NaAlO2 (P41212), (001) surface; r²SCAN; γ_surf: 1.65 J/m^2
tin(II) oxysulfate (Sn2O(SO4)) (#114), (001) surface plane; r²SCAN; γ_surf: 0.35 J/m^2
Sn7Ga16GeO40 (#25), (001) surface plane; r²SCAN; γ_surf: 1.14 J/m^2
Ta3TiSi2 (#22), (133) surface plane; r²SCAN; γ_surf: 2.59 J/m^2